Simulation summary

beta-Ga2O3 (space group C2/m), Be on Ga's site next to Ti on Ga's site, charge +1, spin 1/2, on the Ga site with 4 O at a mean 1.84 Å and the Ga site with 6 O at a mean 2.00 Å, about Cs symmetry / PBEsol on HSE06 geometries / net spin on all the Be atoms: -0.01 electrons / net spin on all the Ga atoms: -0.01 electrons / net spin on all the O atoms: 1.02 electrons / net spin on all the Ti atoms: 0.00 electrons